- Cu (fcc) sigma-3 (112)[11̄0] symmetric tilt grain boundary containing Mo, area per solute atom of 0.63 nm²: RPBE (remark: the same calculation in r2SCAN missed its lab check) segregation energy from a substitutional site in bulk Cu (negative if bound) (most stable site) -0.15 eV